First-principles data

OH(a) → H(a) + O(a) on the Si-terminated (111) face of the C54 polymorph of TiSi2 | r2SCAN+rVV10//rev-vdW-DF2 (remark: the same calculation in rev-vdW-DF2 missed its lab check) | activation energy from the adsorbed reactant 0.72 eV